Computed values

crystal, case, functional, remark, result
"loss of one H atom from adsorbed CH2N to the Ni/Si-terminated NiSi(111) surface, leaving HCN* and H*", -, rev-vdW-DF2, -, "C-H bond length in the transition state (breaking bond) 1.37 Å; magnitude of the imaginary vibrational wavenumber at the saddle point, slab kept rigid 692 cm-1; net Bader charge on the adsorbate in the activated complex -1.63 e; ZPE(TS) − ZPE(reactant state) -0.18 eV"
CH3CH2OH(a) → CH3CHOH(a) + H(a) on the Rh(111) facet, -, rev-vdW-DF2, -, "C-H bond length in the transition state (breaking bond) 1.54 Å; magnitude of the imaginary vibrational wavenumber at the saddle point, slab kept rigid 813 cm-1; net Bader charge on the adsorbate in the activated complex 0.08 e; ZPE(TS) − ZPE(reactant state) -0.18 eV"
the reaction CH3CH2CH2* → CH3CH2CH* + H* on Ru(10-11), -, rev-vdW-DF2, -, "C-H bond length in the transition state (breaking bond) 1.50 Å; magnitude of the imaginary vibrational wavenumber at the saddle point, slab kept rigid 801 cm-1; net Bader charge on the adsorbate in the activated complex -0.34 e; ZPE(TS) − ZPE(reactant state) -0.11 eV"
*HCO → *CO + *H on theta-CuAl2(001) (Al-terminated), -, rev-vdW-DF2, -, "C-H bond length in the transition state (breaking bond) 1.61 Å; magnitude of the imaginary vibrational wavenumber at the saddle point, slab kept rigid 236 cm-1; net Bader charge on the adsorbate in the activated complex -1.00 e; ZPE(TS) − ZPE(reactant state) -0.17 eV"
the reaction cyclo[C(CHCH3)CHCHCHCHCH]* + O* → cyclo[C(CHCH2)CHCHCHCHCH]* + OH* on Mo(110), -, rev-vdW-DF2, -, "C-H bond length in the transition state (breaking bond) 1.61 Å; length of the forming H-O bond in the transition state 1.20 Å; magnitude of the imaginary vibrational wavenumber at the saddle point, slab kept rigid 1224 cm-1; net Bader charge on the adsorbate in the activated complex -2.15 e; ZPE(TS) − ZPE(reactant state) -0.14 eV"
"H atom transfer from adsorbed CH2C(C)CH2 to the Si-terminated (112) surface of tetragonal MoSi2, leaving CH2C(C)CH*", -, rev-vdW-DF2, the surface itself rearranges, "C-H bond length in the transition state (breaking bond) 1.20 Å; magnitude of the imaginary vibrational wavenumber at the saddle point, slab kept rigid 452 cm-1; net Bader charge on the adsorbate in the activated complex -2.78 e; ZPE(TS) − ZPE(reactant state) -0.09 eV"
reaction Co(Cp)* → Co(cyclo[CCHCHCHCH])* + H* on Si-terminated CoSi2(111), -, rev-vdW-DF2, -, "C-H bond length in the transition state (breaking bond) 1.62 Å; magnitude of the imaginary vibrational wavenumber at the saddle point, slab kept rigid 1483 cm-1; net Bader charge on the adsorbate in the activated complex -0.34 e; ZPE(TS) − ZPE(reactant state) -0.19 eV"
the reaction Ir(acac)3* → Ir(CH3C(O)CC(CH3)O)(acac)2* + H* on Ir(111) precovered with 3.7 NH per nm², "1.61 nm² cell, acac: acetylacetonate", rev-vdW-DF2, "the layer rearranges into a higher form than its reference, and a lower one may exist; the search may have missed a lower arrangement of the layer", "C-H bond length in the transition state (breaking bond) 1.49 Å; magnitude of the imaginary vibrational wavenumber at the saddle point, slab kept rigid 785 cm-1; net Bader charge on the adsorbate in the activated complex -0.76 e; ZPE(TS) − ZPE(reactant state) -0.20 eV"
reaction Ti(N(CH3)2)* → Ti(CH3NCH2)* + H* on Si-terminated C49-TiSi2(021) (axes a < c < b), -, rev-vdW-DF2, "the barrier may be too low, as DFT didn't follow the whole path", "C-H bond length in the transition state (breaking bond) 1.79 Å; magnitude of the imaginary vibrational wavenumber at the saddle point, slab kept rigid 314 cm-1; net Bader charge on the adsorbate in the activated complex 0.70 e; ZPE(TS) − ZPE(reactant state) -0.16 eV"
reaction Ni(Me-amd)2* → Ni(CH3NC(CH3)NCH2)(Me-amd)* + H* on Al/Ni-terminated NiAl(110), "Me-amd: N,N'-dimethylacetamidinate", rev-vdW-DF2, -, "C-H bond length in the transition state (breaking bond) 1.58 Å; magnitude of the imaginary vibrational wavenumber at the saddle point, slab kept rigid 854 cm-1; net Bader charge on the adsorbate in the activated complex -2.08 e; ZPE(TS) − ZPE(reactant state) -0.16 eV"
the reaction CH3CH2C(O)CCHCHCH* + O* → CH3CH2C(O)CCHCHC* + OH* on Co(0001), -, rev-vdW-DF2, -, "C-H bond length in the transition state (breaking bond) 1.45 Å; length of the forming H-O bond in the transition state 1.27 Å; magnitude of the imaginary vibrational wavenumber at the saddle point, slab kept rigid 1554 cm-1; net Bader charge on the adsorbate in the activated complex -2.07 e; ZPE(TS) − ZPE(reactant state) -0.11 eV"
"loss of one H atom from adsorbed CH2 to the Al/Rh-terminated RhAl(110) surface, leaving CH* and H*", -, rev-vdW-DF2, -, "C-H bond length in the transition state (breaking bond) 1.68 Å; magnitude of the imaginary vibrational wavenumber at the saddle point, slab kept rigid 715 cm-1; net Bader charge on the adsorbate in the activated complex -0.88 e; ZPE(TS) − ZPE(reactant state) -0.11 eV"
elementary step CH3CCH2* + * → CH2CCH2* + H* on RuAl(100) with Al termination, -, rev-vdW-DF2, -, "C-H bond length in the transition state (breaking bond) 1.65 Å; magnitude of the imaginary vibrational wavenumber at the saddle point, slab kept rigid 985 cm-1; net Bader charge on the adsorbate in the activated complex -1.81 e; ZPE(TS) − ZPE(reactant state) -0.19 eV"